Within DFT (PBEsol), the band of the symmetric stretch of H bonded to two Si (one mode per cell) at the reacting site after the step Si2H6(g) → Si2H5* + H* (at the two atoms of one dimer (bare Si and bare Si)) on clean Si(001)-2×1 (2.4 nm² cell) (remark: the product may have lower forms) is found to have a harm. freq. of 983 cm-1.
An As_Si-Mg_Si pair in 4H-silicon carbide (4H polytype, charge +1, Cs symmetry, local vibrational mode: the 2nd highest of 4, mostly of atoms other than the defect's Mg, in a phonon gap) was studied in r2SCAN meta-GGA (remark: its lab check passed, but had no case like this), where its harm. freq. equals 679 cm-1, its harmonic vibrational wavenumber after ²⁴Mg → ²⁶Mg substitution of the defect Mg atom equals 678 cm-1 and its ω_harm (one ¹²C → ¹³C, 2.09 Å from defect Mg) equals 665 cm-1.
A Nb_Zr-H_i pair in m-zirconium dioxide (charge 0, C1 symmetry, local vibrational mode: the 3rd highest of 3) was studied in PBEsol at r²SCAN's lattice, where its harm. freq. equals 926 cm-1.
Within HSE06 at r²SCAN's lattice, interstitial N in α-quartz SiO2 (P3221) (charge +1, C1 symmetry, local vibrational mode: the only one, mainly a stretch of O-N) (remark: its lab check passed, but had no case like this) is found to have a harm. freq. of 1742 cm-1.
The band of the antisymmetric C-H stretch of CH3 bonded to O (mixed with the symmetric C-H stretch of CH3 bonded to C; 2 modes per cell) at the reacting site after the step N-H* + Hf(MeCp)2Me(OMe) → N-Hf(MeCp)2(OMe)* + CH4 on β-Si3N4(0001) with 6.0 NH2 and 6.0 NH per nm² (1.5 nm² cell) was studied in DFT (PBEsol) (remark: such values missed their lab check in r2SCAN+rVV10; the product may have lower forms), where its intensity-weighted mean harmonic frequency equals 2940 cm-1.
Within PBEsol at r²SCAN's lattice, Sn on Hf's site next to interstitial O in monoclinic HfO2 (P21/c) (charge 0, at a 3-fold site of O, C1 symmetry, local vibrational mode: the only one, mainly a stretch of O-O) (remark: its lab check passed, but had no case like this) is found to have a harm. freq. of 891 cm-1.
A C_S-H_i pair in 2H-molybdenum disulphide (2H polytype, at the measured lattice, charge -1, C3v symmetry, local vibrational mode: the 4th highest of 5, 2-fold degenerate) was studied in r2SCAN meta-GGA, where its harm. freq. equals 548 cm-1, its harmonic frequency with the defect's H replaced by D equals 503 cm-1 and its harmonic wavenumber ν̃ with the defect's carbon-12 atom replaced by carbon-13 equals 530 cm-1.
Within r2SCAN meta-GGA, interstitial H next to interstitial O in alpha-Al2O3 (R-3c) (charge +1, C1 symmetry, local vibrational mode: the highest of 4, mainly a stretch of O-H) (remark: rough, as the stretch pulls hard on its neighbours) is found to have a harm. freq. of 2206 cm-1, a vibrational wavenumber in the harmonic approximation using a cell with 80 sites and a single k point of 2186 cm-1, a harmonic frequency with the defect's H replaced by D of 1628 cm-1 and a harmonic LVM frequency with one ¹⁶O located 1.05 Å from the defect H replaced by ¹⁸O of 2197 cm-1.